Computed values

single nitrogen vacancy near the interface of fully strained Al0.25Ga0.75N on (0001)-oriented GaN, 3.5-Å depth in Al0.25Ga0.75N relative to interface 1, where Al0.25Ga0.75N meets the (0001) Ga-face of GaN, 1 bonds to Al and 3 to Ga / TASK (remark: one site in one model; the same calculation in HSE06 missed its lab check) / (+3/+1) charge transition level above the VBM of GaN 0.15 eV / (+1/0) charge transition level above the VBM of GaN 2.84 eV / (0/-1) charge transition level above the VBM of GaN 3.01 eV
near-interface Ga dangling bond with three N back-bonds at SiO2/GaN(1-100), 0.6 Å deep in GaN, measured from interface 1 / HISS (remark: one site in one model; the same calculation in HSE06 failed its lab check on Si and SiC) / (+1/0) charge transition level above the VBM of GaN 3.28 eV
Al2O3/GaN(0001) interface with a nearby oxygen vacancy, Ga-face (0001) GaN/a-Al2O3 interface 1, site 4.8 Å into the Al2O3, bonded to 3 Al / DFT-HSE06 (remark: one site in one model; a metastable level; not converged with the cell's size; a lower structure may be missing; this method missed its lab check) / (+2/+1) charge transition level above the VBM of GaN 2.52 eV / E_CBM(GaN) − ε(+2/+1) 0.69 eV / (+2/+1) charge transition level above the VBM of amorphous Al2O3 3.45 eV / E_c − E(+2/+1), amorphous Al2O3 1.99 eV
interstitial H near the interface of Si3N4 on the polar faces of GaN, 0.0 Å into the amorphous Si3N4 from interface 2, the N face, (000-1), of GaN against Si3N4, bonded to 1 N at charge +1, bonded to 1 N at charge -1 / TASK (remark: one site in one model; a metastable level in HSE06; the defect moves or rebonds away from this site; the H stays a proton, with its electrons on the stack's own atoms; the same calculation in HSE06 missed its lab check) / (+1/0) charge transition level above the VBM of GaN 2.98 eV